Calculated properties

According to PBE, Co₂FeAl (Cmcm, no. 63) (remark: doubtful: it includes the strain energy of another functional's geometry) has a configurational energy relative to the ordered Cmmm structure containing 50% unlike pairs of -13.41 meV atom⁻¹.